First-principles data

Crystal, System, Functional, Remark, Result
amorphous HfO2 with 6.7 OH per nm², "reaction [C6H6O3P]* + HfCl4 → Cl* + [C6H6O3P]HfCl3* at a full inhibitor layer of phenylphosphonic acid (bound by PhPO3H2 + OH* → PC6H5O3* + H* + H2O; 3.3 per nm²), 1.19 nm² cell, gas at 10 Pa", transition-state theory on optB88-vdW//r²SCAN+rVV10, "not checked against measurements; from a constrained structure, not a true saddle; in the adsorbed product the ligand only bridges to the surface; one patch of a glass that a learned potential made; the product can fall back, so it assumes a further step that takes 1 s; the top may be a constrained point on the way into the layer; the top of the way in, as none of the reaction's own was located; with estimated vibrations", "common logarithm of the net per-site reaction rate in s⁻¹ at 150 °C, competition from other reactions ignored 2.2; common logarithm of the net per-site reaction rate in s⁻¹ at 250 °C, competition from other reactions ignored -1.0; common logarithm of the net per-site reaction rate in s⁻¹ at 350 °C, competition from other reactions ignored -3.2"
TiN(100) (clean surface), "reaction [C6H6N]* + Ru(EtCp)(NC4H4) → EtCp* + [C6H6N]Ru(NC4H4) (Ru(EtCp)(NC4H4) = (ethylcyclopentadienyl)(pyrrolyl)ruthenium) at a full inhibitor layer of aniline (bound by aniline → C6H6N* + ½ H2; 4.5 per nm²), 1.78 nm² surface unit cell, gas-phase pressure of 10 Pa", transition-state theory on optB88-vdW//r²SCAN+rVV10, "not checked against measurements; from a constrained structure, not a true saddle; its electronic state is in doubt; with estimated vibrations", log10(k/s⁻¹) from the adsorbed state at 250 °C -50.3
methylated amorphous SiO2 with 2.8 × 10¹⁴ Si-CH3/cm² and 1.4 × 10¹⁴ OH/cm² (SiOCH model), "dicobalt hexacarbonyl tert-butylacetylene adsorbed, A = 1.45 nm² per cell", transition-state theory on HSE06-D3(BJ)//r²SCAN+rVV10, not checked against measurements; one patch of a glass that a learned potential made; the slab may have a lower form, Arrhenius desorption activation energy of the intact molecule at 250 °C 0.74 eV; log10(k_des/s⁻¹) for molecular desorption at 150 °C 9.7; log10(k_des/s⁻¹) for molecular desorption at 250 °C 11.4; log10(k_des/s⁻¹) for molecular desorption at 350 °C 12.5
bare Ru(0001), "reaction RuO4 → RuO3* + O* at a full inhibitor layer of butanoic acid (bound by nPrCOOH → C4H7O2* + ½ H2; 6.3 per nm²), 1.57 nm² cell, gas at 10 Pa", transition-state theory on optB88-vdW//r²SCAN+rVV10, "not checked against measurements; from a constrained structure, not a true saddle; the adsorbed precursor is ionized, so this holds only at about one per cell; the inhibitors move aside, over an unknown barrier; the rate leaves out the wait in a deeper state, so may be far too fast; the top may be a constrained point on the way into the layer; with estimated vibrations", "common logarithm of the net per-site reaction rate in s⁻¹ at 150 °C, competition from other reactions ignored -21.4; common logarithm of the net per-site reaction rate in s⁻¹ at 250 °C, competition from other reactions ignored -17.2; common logarithm of the net per-site reaction rate in s⁻¹ at 350 °C, competition from other reactions ignored -14.3"